Computed values

Formula	Space group	Case	Functional	Result
CdI2-type magnesium diiodide	P-3m1, No. 164	+3.38% [1-100]/[11-20] shear strain	PBE+D3(BJ)	minimum optical phonon frequency ω_min at the Γ point (imaginary modes negative) 65.25 1/cm; mean electronic dielectric constant ε∞ 4.368; mean long-wavelength refractive index 2.090
orthorhombic ordered In0.5Ga0.5As0.5Sb0.5	Pmm2, No. 25	-	MACE-MPA-0 (machine-learned potential)	B0 47 GPa